First-principles data

* near-interface Si dangling-bond defect (two Ge neighbors, one O neighbor) in HfO2/SiO2/strained Si0.75Ge0.25(001) (lattice-matched in plane to Si), 0.4 Å into the Si0.75Ge0.25 from interface 4, the lower (001) face of Si0.75Ge0.25 against SiO2, total charge 0, reaction: Si• + HCl → Si-Cl + H: r2SCAN + harmonic transition-state theory (remark: one path at one site in one model; the released atom ends up bonded, not free; only H's modes are counted, with one too many at the saddle; no tunnelling; not checked against measurements) kinetic isotope effect on the forward rate, hydrogen over deuterium (at 125 °C) 1.7, kinetic isotope effect on the forward rate, hydrogen over deuterium (at 400 °C) 1.3
* a Si dangling bond (backed by two Si and one O) near the interface of SiO2 on Si0.75Ge0.25(001) strained to Si, 0.7 Å into the Si0.75Ge0.25 from interface 2, total charge 0, reaction: Si• + H2 → Si-H + H: r2SCAN + harmonic transition-state theory (remark: one path at one site in one model; the released atom ends up bonded, not free; only H's modes are counted; no tunnelling; the same calculation in HSE06 missed its lab check) kinetic isotope effect on the forward rate, hydrogen over deuterium (at 125 °C) 4.7, kinetic isotope effect on the forward rate, hydrogen over deuterium (at 400 °C) 2.9, kinetic isotope effect on the reverse rate, hydrogen over deuterium (at 125 °C) 3.6, kinetic isotope effect on the reverse rate, hydrogen over deuterium (at 400 °C) 2.2
* host-network oxygen near the interface of a-InGaZnO4 covered by a-Al2O3, 1.2 Å into the amorphous Al2O3 from interface 1, total charge +1, reaction: O-H → H on another O, sought towards the channel's middle: r2SCAN + harmonic transition-state theory (remark: one path at one site in one model; only H's modes are counted; no tunnelling; not checked against measurements) kinetic isotope effect on the forward rate, hydrogen over deuterium (at 125 °C) 3.4, kinetic isotope effect on the forward rate, hydrogen over deuterium (at 400 °C) 2.2
* Si dangling bond backed by two C and one N near the nitrided SiO2/4H-SiC(11-20) interface, 0.6 Å into the 4H-SiC from interface 2, total charge -1, reaction: Si-H + H in a bond of the channel → bare Si + H2: r2SCAN + harmonic transition-state theory (remark: one path at one site in one model; the bonds that change differ from those named; only H's modes are counted, with one too many at the saddle; no tunnelling; the same calculation in HSE06 missed its lab check) kinetic isotope effect on the forward rate, hydrogen over deuterium (at 125 °C) 1.4, kinetic isotope effect on the forward rate, hydrogen over deuterium (at 400 °C) 1.1, kinetic isotope effect on the reverse rate, hydrogen over deuterium (at 125 °C) 1.5, kinetic isotope effect on the reverse rate, hydrogen over deuterium (at 400 °C) 1.4
* a regular O atom near the interface of amorphous Al2O3 on β-Ga2O3(-201), 3.4 Å into the amorphous Al2O3 from interface 2, total charge +1, reaction: O-H → H on another O, sought towards the channel's middle: r2SCAN + harmonic transition-state theory (remark: one path at one site in one model; only H's modes are counted; no tunnelling; not checked against measurements) kinetic isotope effect on the forward rate, hydrogen over deuterium (at 125 °C) 3.8, kinetic isotope effect on the forward rate, hydrogen over deuterium (at 400 °C) 2.4
* oxygen vacancy near the a-HfO2/a-In2O3 interface, 2.0 Å into the amorphous HfO2 from interface 1, total charge +1, reaction: H in the O vacancy → the vacancy + H on a nearby anion: r2SCAN + harmonic transition-state theory (remark: one path at one site in one model; only H's modes are counted; no tunnelling; not checked against measurements) kinetic isotope effect on the forward rate, hydrogen over deuterium (at 125 °C) 1.9, kinetic isotope effect on the forward rate, hydrogen over deuterium (at 400 °C) 1.6
* oxygen vacancy near the a-HfO2/a-In3GaZn2O8 interface, 2.8 Å into the amorphous In3GaZn2O8 from interface 2, total charge +2, reaction: H in the O vacancy + H on a nearby anion → the vacancy + H2: r2SCAN + harmonic transition-state theory (remark: one path at one site in one model; the reactants have a lower arrangement; only H's modes are counted, with one too many at the saddle; no tunnelling; not checked against measurements) kinetic isotope effect on the forward rate, hydrogen over deuterium (at 125 °C) 1.6, kinetic isotope effect on the forward rate, hydrogen over deuterium (at 400 °C) 1.3
* an N dangling bond (backed by three Ga) near the interface of SiO2 on the polar faces of GaN, 0.8 Å into the GaN from interface 2, the N face, (000-1), of GaN against SiO2, total charge 0, reaction: N• + H2 → N-H + H: r2SCAN + harmonic transition-state theory (remark: one path at one site in one model; a higher saddle may be missing; only H's modes are counted; no tunnelling; not checked against measurements) kinetic isotope effect on the forward rate, hydrogen over deuterium (at 125 °C) 1.1, kinetic isotope effect on the forward rate, hydrogen over deuterium (at 400 °C) 1.3, kinetic isotope effect on the reverse rate, hydrogen over deuterium (at 125 °C) 1.0, kinetic isotope effect on the reverse rate, hydrogen over deuterium (at 400 °C) 1.1
* a regular Hf-O bond near the interface of HfO2/nitrided SiO2 on Si(001), 1.1 Å into the amorphous SiO2 from interface 2, the first interface of SiO2 with HfO2, total charge 0, reaction: Hf-O + H2O → Hf-OH + H-O: r2SCAN + harmonic transition-state theory (remark: one path at one site in one model; no saddle lies above both ends; only H's modes are counted, with one too many at the saddle; no tunnelling; not checked against measurements) kinetic isotope effect on the forward rate, hydrogen over deuterium (at 125 °C) 1.1, kinetic isotope effect on the forward rate, hydrogen over deuterium (at 400 °C) 1.0
* regular Si-Ge bond near the interface of SiO2 on Ge(001), 0.2 Å into the amorphous SiO2 from interface 2, total charge 0, reaction: Si-Ge + H2 → Si-H + H-Ge: r2SCAN + harmonic transition-state theory (remark: one path at one site in one model; the reactants have a lower arrangement; only H's modes are counted; no tunnelling; not checked against measurements) kinetic isotope effect on the forward rate, hydrogen over deuterium (at 125 °C) 2.2, kinetic isotope effect on the forward rate, hydrogen over deuterium (at 400 °C) 2.1
* SiO2 on a Si(110) substrate, Si dangling bond (backed by three Si, a centre of the Pb family) near the interface, 0.9 Å into the Si from interface 1, total charge 0, reaction: Si• + HCl → Si-Cl + H: r2SCAN + harmonic transition-state theory (remark: one path at one site in one model; the released atom ends up bonded, not free; only H's modes are counted; no tunnelling; not checked against measurements) kinetic isotope effect on the forward rate, hydrogen over deuterium (at 125 °C) 3.6, kinetic isotope effect on the forward rate, hydrogen over deuterium (at 400 °C) 2.2, kinetic isotope effect on the reverse rate, hydrogen over deuterium (at 125 °C) 3.2, kinetic isotope effect on the reverse rate, hydrogen over deuterium (at 400 °C) 2.0
* dangling bond on an N atom bonded to three Ga, near the Al2O3–GaN(0001) interface, 1.1 Å into the GaN from interface 2, the N face, (000-1), of GaN against Al2O3, total charge 0, reaction: N-H + H′2 → N-H′ + HH′: r2SCAN + harmonic transition-state theory (remark: one path at one site in one model; only H's modes are counted, with one too many at the saddle; no tunnelling; not checked against measurements) kinetic isotope effect on the forward rate, hydrogen over deuterium (at 125 °C) 2.7, kinetic isotope effect on the forward rate, hydrogen over deuterium (at 400 °C) 1.7, kinetic isotope effect on the reverse rate, hydrogen over deuterium (at 125 °C) 2.7, kinetic isotope effect on the reverse rate, hydrogen over deuterium (at 400 °C) 1.7